zinc-blende gallium(III) arsenide (F-43m, No. 216), vacancy–silicon defect pair (Va_Ga–Si_As), charge -1, spin 1/2, about Cs symmetry, nucleus: As with 3 Ga at 2.42 to 2.46 Å, 3.74 Å from the atom with the most spin, mean of 2 alike / PBEsol on HSE06 geometries (remark: this charge is never the stable one; not a gapped ground state in this method; the isotropic part lacks core polarization; in a test radical the isotropic part was over 25% off the all-electron value) / isotropic part of the ⁷⁵As hyperfine interaction 103 MHz / ⁷⁵As anisotropic HFCC (A∥ − A_iso)/2 15.2 MHz